Simulation summary

| Formula | System | Functional | Remark | Nuclear quadrupole coupling constant C_Q of ⁶⁷Zn [MHz] | Quadrupolar asymmetry |
|---|---|---|---|---|---|
| a-InGaZnO4 at a low density of 5.53 g/cm³ | Zn atom (neighbours O at 1.92, 1.96 and 2.15 Å; H at 1.61 Å; nearest metal Zn at 2.83 Å; 1.61 Å from the defect) at interstitial H (charge -1; as H on metal; nearest metals Zn at 1.6 Å, Zn at 1.7 Å, Zn at 2.9 Å, Zn at 3.1 Å and In at 3.3 Å) | HSE06 on r²SCAN geometries | such values missed their lab check; a learned potential made the glass; usually not the lowest form at this charge | 25.7 | 0.55 |